First-principles data

| Compound | System | Method | Remark | Work function shift ΔΦ on coating (vacuum-level step, excluding band bending) [eV] |
|---|---|---|---|---|
| clean monoclinic WO3(001) | ordered monolayer of the thiol C11H24S (R-SH → RS* + H*, R = undecyl, H* on a surface anion), 1.84 molecules per nm², 1 per cell | rev-vdW-DF2 | this kind of calculation missed its lab check; such changes were mostly too negative; protons moved, so the layer isn't quite the equation's product | -1.16 |